First-principles data

rev-vdW-DF2 run on α-cristobalite SiO2(101) slab bearing 4.9 single silanols (≡Si-OH) per square nanometer of surface, band of the torsion of OH bonded to Hf (one mode per cell) at the reacting site after the step O-Hf(OMe)3* + H2O → O-Hf(OH)(OMe)2* + MeOH (earlier: Hf(OMe)4 monomer binds at O-H and loses OMe as MeOH), cell area 1.6 nm² (remark: not checked against measurements; the product may have lower forms; less sure, as it couples to atoms that were held) finished: integrated IR absorption intensity per cell, polarised along the surface normal = 25 km/mol
DFT (PBEsol) run on hydroxylated monoclinic HfO2(-111), with 2.3 terminal OH and 2.3 bridging OH per nm², band of the O-H stretch of OH bonded to Hf (one mode per cell) at the reacting site before the step OH* + EtSH → SEt* + H2O, 1.3 nm² cell (remark: not checked against measurements) finished: integrated IR absorption intensity per cell, polarised along the surface normal = 10 km/mol
r2SCAN+rVV10 run on β-Si3N4(0001) with 6.0 NH2 and 6.0 NH per nm², band of the symmetric N-H stretch of hydrogen-bonded NH2 bonded to Si (one mode per cell) at the reacting site after the step N-H* + RuCp2 → N-Ru(C5H5)* + CpH, 1.5 nm² cell (remark: not checked against measurements; the product may have lower forms) finished: integrated IR absorption intensity per cell, polarised along the surface normal = 5.0 km/mol
DFT (PBEsol) run on a-InGaZnO4 terminated by OH at an areal density of 6.9 nm⁻², band of the C-C stretch of CH3 bonded to C (mixed with the O-C stretch of CH bonded to two C and O; the lower in wavenumber of 2 such; one mode per cell) at the reacting site before the step O-AlMe(OiPr)* + H2O → O-Al(OH)(OiPr)* + CH4 (earlier: AlMe2(OiPr) monomer binds at O-H and loses Me as CH4), cell area 1.2 nm² (remark: not checked against measurements; one small patch, and a learned potential made the glass) finished: integrated IR absorption intensity per cell, polarised along the surface normal = 0.0 km/mol
DFT (PBEsol) run on clean Ru(0001) surface, band of the antisymmetric deformation of CH3 bonded to N (the higher in wavenumber of 2 such; one mode per cell) at the reacting site after the step NMe2* → MeN=CH2* + H* (earlier: NMe2 is adsorbed alone), cell area 1.0 nm² (remark: not checked against measurements; the product may have lower forms) finished: integrated IR absorption intensity per cell, polarised along the surface normal = 4.2 km/mol
r2SCAN+rVV10 run on clean Si(001)-2×1, band of the antisymmetric Ge-H stretch of GeH3 bonded to Si (2 modes per cell) at the reacting site after the step GeH4(g) → GeH3* + H* (at the two atoms of one dimer (bare Si and bare Si)), 2.4 nm² cell (remark: not checked against measurements; the product may have lower forms) finished: integrated IR absorption intensity per cell, polarised along the surface normal = 17 km/mol
DFT (PBEsol) run on bare Mo(110), band of the antisymmetric Mo-O stretch of O bonded to C and three Mo (mixed with the skeletal bend at Mo bonded to 10 Mo and O; one mode per cell) at the reacting site before the step OMe* + H* → MeOH (earlier: MeOH dissociates at a bond to H), 1.1 nm² cell (remark: not checked against measurements) finished: integrated IR absorption intensity per cell, polarised along the surface normal = 0.0 km/mol